formula; symmetry; case; theory; remark; result
GaN; -; Be-Mn pair (Beᵢ–Mn_Ga), charge +2, Cs symmetry, local vibrational mode: the 3rd highest of 7, mostly of atoms other than the defect's Be, in a phonon gap; HSE06 at r2SCAN's lattice; its lab check passed, but had no case like this; harmonic wavenumber 512 cm-1
HfO₂/SiO₂/(001) Si heterostructure; -; "O atom (bonded to 3 Hf at 1.97 to 2.08 Å; 3.0 Å from the defect's centre; 0.6 Å into the amorphous HfO2 from the SiO2/HfO2 interface nearest the channel's upper face) at an O vacancy (charge +2; 1.6 Å into the amorphous HfO2 from the SiO2/HfO2 interface nearest the channel's upper face) in a stack"; PBEsol ΔSCF on HSE06 geometries; "atoms' shifts narrowly missed their lab check; one small model of the interface; includes a wider rearrangement of the stack; atoms move off their sites; the defect has rebonded away from its first site; a final state kept from drawing electrons into an empty level; without the defect, a final state kept from drawing electrons into an empty level; not converged with the cell's size"; "core-level O 1s binding-energy shift (relative to the same atom without the defect) -0.03 eV; initial-state part of the O 1s shift (relative to the same atom without the defect) -0.16 eV"
P6₃mc phase of InN with 2.78% of its nitrogen atoms replaced by oxygen (8.9×10²⁰ cm⁻³); -; periodic dopants in charge state q = 0, undoped lattice parameters from r2SCAN, w/o SOC; HSE06 on r2SCAN geometries; this method missed its lab check; "computed change in the band gap (undoped host with as many electrons in jellium) -0.088 eV; rise of the absorption edge (undoped host with as many electrons in jellium) 1.678 eV; optical effective mass (undoped host with as many electrons in jellium) 0.381 m_e; unscreened plasma energy (undoped host with as many electrons in jellium) 1.80 eV"
SiO₂(101) (α-cristobalite, OSiMe3: 2.4 nm⁻², OH: 2.4 nm⁻²); -; "C atom (in C2H2; bonded to H and C, and to C of the surface) of reacted C2H2 (turned into C3H5 (with CH3 from the slab, on Si)), coverage 0.61 × 10¹⁴ cm⁻²"; r2SCAN on r2SCAN+rVV10 geometries; "one of several forms of this termination; other products may be lower"; "Bader charge of C (ground state) -0.18 e; Bader charge of C (with the core hole, counting its charge) -1.19 e; adsorbate's gain of Bader electrons with the core hole (which overstates the charge transfer) 0.72"
β-Ga2O3; C2/m; Be on Ga's site next to Ca on Ga's site, in its lowest form at each charge; DD-r2SCAN; "the pair may not be bound; not checked against measurements"; "relaxation volume (charge -2, Fermi level at the valence band top) 6.0 Å³; relaxation volume (charge -2, Fermi level at the conduction band bottom) -8.4 Å³; slope of the formation energy with tensile biaxial strain in the (001) plane (charge -2, Fermi level at the valence band top) -151 meV/%; slope of the formation energy with tensile strain under uniaxial stress along [100] (charge -2, Fermi level at the valence band top) -42 meV/%"
bare a-Al₂O₃ slab; -; ligand transfer O* + MoF6 → O-MoF5* + F*, which hands F to a top Al atom (originally bonded to 3 O), 1.11 nm² slab cell; RPBE//r2SCAN+rVV10; "not checked against measurements; a ligand has nearly transferred in the adsorbed state; one patch of a glass that a learned potential made"; adsorption energy before reaction (negative if bound) -1.25 eV
C on Si's site with added H near the interface of SiO2 on 4H-SiC(11-20); -; 0.9 Å into the 4H-SiC from interface 1; HSE06; "one site in one model; its depth differs with its charge"; "net spin moment (charge state 0) 1 μB; largest Hirshfeld spin of one atom, on C (charge state 0) 0.57 μB"
amorphous In-Ga-Zn-O (In:Ga:Zn = 1:3:6); -; "Zn atom (bonded to 4 O; 2.37 Å from the defect) at interstitial H (charge -1; as a hydroxyl; nearest metals Zn at 2.4 Å, Zn at 2.4 Å, Ga at 2.6 Å, In at 2.7 Å and Ga at 3.0 Å)"; r²SCAN; "such values missed their lab check; a learned potential made the glass; metals trap two of the electrons, and in HSE06 such forms are almost never as stable as charge +1; includes a lasting rearrangement of the glass"; "quadrupole coupling C_Q of ⁶⁷Zn 37.9 MHz; field-gradient asymmetry η 0.56"
bare Rh(100) following chlorine adsorption, 3.5 × 10¹⁴ cm⁻² Cl added; -; 1.15 nm² slab cell; RPBE//r2SCAN+rVV10; r2SCAN+rVV10 missed its lab check on level shifts; "work function 4.71 eV; change in work function from the unmodified surface -0.21 eV"
decomposition of Al(CH₃)₂Cl* to Al(CH₃)Cl* + CH₃* on the (110) face of CoAl terminated by both aluminum and cobalt and carrying 14.3 Al adatoms per square nanometer; -; slab cell with a surface area of 0.91 nm²; harmonic transition-state theory on r2SCAN+rVV10//rev-vdW-DF2; "the same calculation in rev-vdW-DF2 missed its lab check on clean surfaces' barriers; the slab's lower magnetic state isn't used; may be too fast, as any rise to the separated fragments isn't counted"; log10 of the reaction probability per collision from the gas (300 °C) 0.0
rhombohedral LaAlO3; R-3c; F on O's site next to interstitial H, charge 0; r²SCAN; such values missed their lab check, which had only other elements; "initial-state La 3d binding-energy shift from the perfect crystal (one atom 4.6 Å from the defect's centre) -0.35 eV; initial-state La 3d binding-energy shift from the perfect crystal (one atom 4.9 Å from the defect's centre) -0.19 eV"
monoclinic ZrO₂; P2₁/c; Nb-Mg pair (Nb_Zr–Mg_Zr), charge -1, atom: Nb with 7 O at 1.85 to 2.34 Å, part of the defect; r2SCAN ΔSCF; such values missed their lab check, which had only other elements; "core-level Nb 3d binding-energy shift (relative to Nb on Zr's site at charge +1) -0.47 eV; initial-state part of the Nb 3d shift (relative to Nb on Zr's site at charge +1) -0.53 eV; final-state (screening) part of the Nb 3d shift (relative to Nb on Zr's site at charge +1) 0.06 eV"
amorphous indium gallium oxide with an atomic In:Ga ratio of 1:2; -; "O atom (bonded to 1 In and 2 Ga; 1.86 Å from the defect) at an O vacancy holding two H (charge +2; as one H on metal and a hydroxyl; the missing O was bonded to 2 Ga; nearest metals Ga at 1.8 Å, Ga at 2.0 Å, Ga at 2.7 Å, In at 3.3 Å and In at 3.5 Å)"; HSE06 on r2SCAN geometries; "such values missed their lab check; a learned potential made the glass"; quadrupole coupling C_Q of ¹⁷O 4.37 MHz
bixbyite In2O3; Ia-3; vanadium (V, which isn't a vacancy) on In's site, charge +1, spin 1/2, on the In site with 6 O at a mean 2.19 Å, about C2 symmetry, nucleus: In with 6 O at 2.15 to 2.35 Å, 3.37 Å from the atom with the most spin, mean of 2 alike; HSE06; -; "quadrupole coupling eQVzz/h of ¹¹⁵In 213 MHz; field-gradient asymmetry η 0.37; net spin on the atom (in its Voronoi cell) 0.002 electrons; net s spin on the atom (in its PAW sphere) 0.001 electrons"
ferroelectric orthorhombic HfO₂; -; Zr-Si pair (Zr_Hf–Si_Hf), charge +1, spin 1/2, about C1 symmetry, nucleus: Zr with 7 O at 2.00 to 2.71 Å, part of the defect, 2.71 Å from the atom with the most spin; r2SCAN on HSE06 geometries; "the electron may be partly the host's own; the isotropic part lacks core polarization; in a test radical the isotropic part was over 25% off the all-electron value"; axial ⁹¹Zr hyperfine coupling b (A∥ = a + 2b) -0.40 MHz
amorphous In-Ga-Zn-O (In:Ga:Zn = 5:1:3); -; "Ga atom (bonded to 4 O; to 6 O without the defect; 3.17 Å from the defect) at interstitial H (charge -1; as H on metal; nearest metals Zn at 1.7 Å, Zn at 1.9 Å, In at 2.3 Å, Ga at 2.4 Å and Zn at 3.1 Å)"; HSE06 on r2SCAN geometries; "such values missed their lab check; a learned potential made the glass; usually not the lowest form at this charge"; quadrupole coupling C_Q of ⁷¹Ga 28.2 MHz